Computed values

rhombohedral Hg2AuPtGe2 (space group R-3m) | SevenNet-l3i5 (machine-learned potential) | elastic constant C11 60.77 GPa | elastic constant C12 49.27 GPa | elastic constant C13 36.95 GPa | elastic constant C33 46.38 GPa | elastic constant C44 -0.81 GPa